First-principles data

Task: estimate the DFT-HSE06 result for a boron-on-gallium substitution complexed with a calcium-on-gallium substitution (BGa–CaGa) in wurtzite gallium(III) nitride (P6_3mc, no. 186) (charge 0, spin 1/2, about Cs symmetry, nucleus: Ga with 4 N at 1.95 Å, 3.46 Å from the atom with the most spin) (remark: the isotropic part lacks core polarization).
Answer: isotropic hyperfine parameter a(⁶⁹Ga) -8.88 MHz and dipolar hyperfine coupling T(⁶⁹Ga) (A∥ = A_iso + 2T) 0.48 MHz

Task: estimate the harmonic transition-state theory on rev-vdW-DF2 result for the reaction Ni(dmap)2* → Ni(CH3N(CH3)CH2C(CH3)O)(dmap)* + H* on Ni/Si-terminated NiSi(111) precovered with 3.9 CH3 per nm² (1.54 nm² cell, dmap: 1-dimethylamino-2-propoxide) (remark: this method missed its lab check on clean surfaces' barriers; the barrier may be far too high, as the path may not begin at the reactant's lowest pose; the layer rearranges into a higher form than its reference, and a lower one may exist; may be too fast, as any rise to the separated fragments isn't counted).
Answer: log10 of the probability of reaction per impinging gas molecule at 300 °C, provided the layer does not block it -8.1

Q: What does PBEsol on HSE06 geometries give for a carbon-on-aluminum substitution complexed with a fluorine-on-oxygen substitution (CAl–FO) in alpha-aluminum oxide (R-3c, no. 167) (defect charge +3, electron spin 1/2, point symmetry ~C1)?
A: The sum of Al atomic spin populations is -0.01 electrons, the sum of C atomic spin populations is 0.00 electrons, the sum of F atomic spin populations is 0.00 electrons and the sum of O atomic spin populations is 1.01 electrons.

Task: estimate the r2SCAN+rVV10 result for a surface In atom (bonded to 5 O, and to O of the adsorbate; 1.2 Å below the adsorbate-free surface's top heavy atom; one of 2 alike) beside intact adsorbed hexafluoroacetylacetone (enol) on adsorbate-free In2O3(111) in the bixbyite structure (θ = 0.56 nm⁻²).
Answer: smallest bonded In–O distance 2.12 angstrom, largest bond length d(In–O) 2.26 angstrom and In(surface)-O(adsorbate) bond distance 2.23 angstrom

Q: What does r2SCAN+rVV10 give for the reaction P-O + H2S → P-SH + H-O of one molecule with one P-O bond in B- and P-doped silica glass with B:P:Si = 3:2:14 (simulated as Si28B6P4O75) (one 1.57 Å site chosen for low transition-state and product energies, attacked P having 4 O nearest neighbours, leaving O having 1 P and 1 Si, at an angle of 151° to the bond) (remark: this method missed its lab check on reaction energies; the glass is a bond-switching model)?
A: The Gibbs free energy of reaction at 25 °C with each gas at 1 bar is 0.52 eV, the Gibbs free energy of reaction at 400 °C with each gas at 1 bar is 1.14 eV and the Gibbs free energy of reaction at 900 °C with each gas at 1 bar is 1.92 eV.

Task: estimate the TASK on r2SCAN geometries result for InAlP2 (P-4m2) with Sn on 6.25% of the In sites (6.8×10²⁰ cm⁻³) (ordered alloy, periodic array of neutral dopants, at the undoped r2SCAN lattice, no spin-orbit coupling) (remark: not checked against measurements; its carriers are neither clearly free nor bound).
Answer: total magnetic moment per dopant 0.83 μB, μ(Sn) 0.13 μB and mag. moment on the atoms bonded to Sn 0.24 μB

Task: estimate the PBEsol ΔSCF on r2SCAN+rVV10 geometries result for a surface As atom (bonded to Ga and In, and to O of the adsorbate; 1.1 Å above the adsorbate-free surface's top heavy atom) beside intact adsorbed O2 on clean In0.5Ga0.5As(110) (θ = 0.69 nm⁻²) (remark: its lab check passed, but had no case like this; the alloy is an ordered stand-in; a bond of the surface opens).
Answer: As 3d5/2 CLS relative to the substrate component 0.72 eV

Q: What does DFT-r2SCAN give for Mg on Zr's site next to Mg on Zr's site in monoclinic ZrO2 (P21/c) (in its lowest form at each charge) (remark: not checked against measurements)?
A: The relaxation volume in charge state -2 with the Fermi level at the valence band maximum is 0.6 Å³, the relaxation volume ΔV_rel of the -2 charge state, Fermi energy at the conduction band edge is 0.4 Å³, the strain derivative of the defect formation energy, dE_f/dε, for biaxial tension in the (001) plane, q = -2, EF at the VBM is -15 meV/% and the rate of change of formation energy with axial tensile strain, stress applied along [100] only, charge -2, electron chemical potential at the valence band maximum is -95 meV/%.

Q: What does HSE06 ΔSCF give for a Si atom (bonded to 3 C at 1.84 to 1.87 Å and 1 O at 1.85 Å; bonded to the added O; 3.3 Å into the 4H-SiC from the interface at the Si face (0001) of 4H-SiC) at a regular C-C bond with added O (charge +2; 0.9 Å into the 4H-SiC from the interface at the Si face (0001) of 4H-SiC) in a stack of SiO2/4H-SiC (polar faces, model 4) (remark: atoms' shifts narrowly missed their lab check; one small model of the interface; atoms move off their sites; the passivant doesn't stay bonded at the defect; a bond of the stack has broken; the named bond stays whole, and another breaks; the frozen core made Si's shifts 12% too large in test molecules)?
A: The shift in the silicon 2p core-electron binding energy from its mean inside the pristine 4H-SiC is 1.98 eV.

Q: What does DD-r2SCAN give for a zinc-on-copper substitution complexed with interstitial hydrogen (Zn_Cu–H_i) in cuprite copper(I) oxide (lowest formation energy configuration for each q) (remark: not checked against measurements)?
A: The lowest principal elastic dipole moment at charge 0 (positive sign: defect expands the lattice) is 2.1 eV, the intermediate eigenvalue of the elastic dipole tensor in charge state 0 (positive for lattice expansion) is 2.7 eV and the P1 in the 0 charge state (elastic dipole principal values ordered P1 ≥ P2 ≥ P3, positive for dilatation of the crystal) is 4.8 eV.

Task: estimate the B3LYP-D4/C-PCM with no outer waters result for [Fe(C2HO4)(H2O)4]+ in aqueous media (octahedral, quintet, ligand bound by 2 carboxyl O, protonated at carboxyl O; ligand, in any protonation state: oxalate).
Answer: highest vibrational wavenumber in the harmonic approximation 3833 cm-1

Task: estimate the optB88-vdW//rev-vdW-DF2 result for the reaction Al(CH3CH(CH2)CH3)(N(CH3)2)* → Al(N(CH3)2)* + CH3CH(CH2)CH3* on Al-terminated D023-ZrAl3(110) (remark: this method puts whole depositions too far uphill).
Answer: reaction energy at infinite separation of the adsorbed species 0.65 eV

Q: What does LAK on r2SCAN geometries give for the metal atom (of those within 4 Å) whose 1s level changes most at an O vacancy (charge +2) in a-InGaZnO4 (cooling rate 270 K/ps) (remark: such values missed their lab check; a learned potential made the glass; some sites include a lasting rearrangement of the glass)?
A: The ⁶⁷Zn QCC magnitude (C_Q), avg. of 12 sites where the metal is Zn is 39.2 MHz, the minimum absolute nuclear quadrupole coupling constant C_Q of zinc-67 among 12 sites where that atom is zinc is 15.3 MHz, the ⁶⁷Zn C_Q magnitude (max of 12 Zn sites) is 60.7 MHz, the 1σ width of the distribution of zinc-67 quadrupolar coupling (C_Q) magnitudes over 12 Zn sites is 14.3 MHz and the mean magnitude of the nuclear quadrupole coupling constant C_Q of ⁶⁷Zn over the 7 sites bonded to 4 O is 30.0 MHz.

Task: estimate the HSE06 ΔSCF on r2SCAN geometries result for a titanium-on-silicon substitution complexed with interstitial hydrogen (Ti_Si–H_i) in 4H-silicon carbide (4H polytype, charge -1, on the Si site with 4 C at 1.88 to 1.89 Å, atom: Si with 4 C at 1.86 to 1.92 Å, 1.9 Å from the defect) (remark: such values missed their lab check; the frozen core may make Si's shifts 10 to 20% too large).
Answer: Si 2p core-level shift relative to the same site in the perfect crystal -0.45 eV and Si 2p core-level binding energy shift relative to the average over Si sites in the perfect crystal -0.47 eV

Task: estimate the RPBE ΔSCF on r2SCAN+rVV10 geometries result for a Zr atom (in C9H24N3Zr; bonded to 3 N, H and C, and to 2 O of the surface) of reacted Zr(NEtMe)4 (split into C9H24N3Zr (on Mo and O) and C3H8N (on Mo)) on p(2×1)-O/Mo(110) (0.5 ML, threefold hollow) (θ = 0.55 nm⁻²) (remark: its lab check passed, but had no case like this; its calibration, in a metal, may not carry over; other products may be lower; less sure for a transition metal in a compound).
Answer: Zr 3d5/2 binding energy (referenced to the Fermi level, calibrated to one measured line) 180.42 eV

Task: estimate the r2SCAN on HSE06 geometries result for Nb on Hf's site next to Y on Hf's site in monoclinic HfO2 (P21/c) (charge +1, spin 1/2, about C1 symmetry, nucleus: O with 3 Hf at 2.03 to 2.16 Å, 2.74 Å from the atom with the most spin).
Answer: eQV_zz/h at the ¹⁷O nucleus -1.44 MHz and atomic spin population (Voronoi partitioning) 0.082 electrons

Task: estimate the RPBE//r2SCAN+rVV10 result for the reaction F(g) → F(surface) on initially bare Ir(100), after adsorbing 13.6 F per nm² (1.18 nm² cell) (remark: r2SCAN+rVV10 missed its lab check).
Answer: mean ΔE_rxn from zero up to this coverage -3.15 eV

Q: What does ωB97M-V without VV10//ωB97X-D3(BJ) give for gaseous Mg(OiPr)2 (name: diisopropoxomagnesium)?
A: The magnitude of the dipole moment is 0.01 D.

Task: estimate the LAK on r2SCAN geometries result for a Ga atom (bonded to 4 O; to 5 O without the defect; 3.04 Å from the defect) at interstitial H (charge +1; as a hydroxyl; nearest metals In at 2.3 Å, In at 2.6 Å, In at 2.7 Å, In at 2.7 Å and Ga at 3.0 Å) in indium gallium oxide (amorphous, 2 In per 1 Ga) (remark: such values missed their lab check; a learned potential made the glass).
Answer: ⁷¹Ga quadrupolar coupling constant C_Q 19.5 MHz

Task: estimate the DFT-PBEsol result for an adsorbed Cl monomer on the clean (0001) surface of beta-Si3N4 (remark: the same calculation in r2SCAN+rVV10 missed its lab check on barriers; the adatom is metastable, as it's lower once it enters or rearranges the surface; it may sink or react before it hops; the surface is metastable, as it has a lower form).
Answer: minimum activation energy for surface diffusion by hopping 1.874 eV

Q: What does DFT (LDA) give for an antiparallel bilayer of H-WTe2 on GaS midway between AbbA BaB and AbbA CbC stacking (site order bottom to top, uppercase = anion, coherently strained layers) (remark: not checked against measurements)?
A: The E − E(AbbA BaB) is 25.98 meV per unit cell, the van der Waals gap (distance between facing atomic planes) is 3.369 angstrom and the ΔV (top vacuum − bottom vacuum) is 18.0 mV.

Q: What does DFT-HSE06 give for an O vacancy near the interface of Hf0.5Zr0.5O2/SiO2 on the (001) surface of Si (0.2 Å into the Si from interface 4, the lower (001) face of Si against SiO2, at a site bonded to 2 Si) (remark: one site in one model)?
A: The M_tot (spin) for charge state -2 is 0.00 μB and the nearest Si–Si spacing across the vacancy for q = -2 is 5.69 angstrom.

Task: estimate the r2SCAN-D4//rev-vdW-DF2 result for solid Fe(C18H26Si) (C18H26Si has SMILES CC1(C)C=C[C-]([Si](C)(C)[C-]2C=CC(C)(C)C=C2)C=C1) (molecular solid crystallizing in P21/c, primitive cell containing 4 formula units) (remark: the same calculation in rev-vdW-DF2 missed its lab check on differences between like compounds).
Answer: static energy of sublimation ΔE_sub, phonons and molecular vibrations excluded 93.8 kJ/mol, estimated sublimation enthalpy ΔH_sub at 298 K (static ΔE_sub − 2RT) 88.9 kJ/mol and DFT-D4 dispersion term in the electronic sublimation energy 69.1 kJ/mol

Q: What does rev-vdW-DF2 give for an ordered monolayer of the thiol C6H5F9S (R-SH → RS* + ½ H2, R = 1H,1H,2H,2H-perfluorohexyl) on bare (111)-oriented gold surface (grafting density 2.29 molecules/nm², 1 per simulation cell) (remark: not checked against measurements; without the herringbone reconstruction)?
A: The work function Φ of the uncoated substrate is 5.48 eV.